Q: What does DFT-r2SCAN give for the (113) facet of TiMo₇ [P4/mmm]?
A: The γ_surf is 3.19 J/m^2.

Task: estimate the r2SCAN+U result for NiGeTeO₆ [P3̄1c].
Answer: atomic volume 10.6 Å³ per atom